Compound	Case	Theory	Remark	Adsorption energy (negative values indicate binding) [eV]	Weakening of adsorption relative to the clean surface (positive if weaker) [eV]
CH3OH on I-precovered Mo(110) (6.2 I/nm²)	1.12 nm² cell	rev-vdW-DF2	this method missed its lab check on clean surfaces	-0.52	0.32